Q: What does DFT-PBEsol give for ordered Ba₀.₅Sr₀.₂₅Ca₀.₂₅TiO₃ (space group I4/mmm) (-1% (110) biaxial strain)?
A: The calculated lowest direct band-gap energy E_dir is 1.871 eV.